First-principles data

the first transition state in the aqueous cleavage of the Zn-S bond of Zn(OH)(H2O)2-SH (a cluster model of ZnS) by HF, 3 further explicit waters, etchant at 1 mol/L, a path on which the metal first binds the new group; at this point: Zn-F forms by B3LYP-D4/C-PCM → Zn-S distance (bond to the leaving group) 2.335 Å, magnitude of the imaginary frequency 94 cm-1, Zn-F distance (forming bond) 2.336 Å, angle between the forming bond and the bond to the leaving group 168 degrees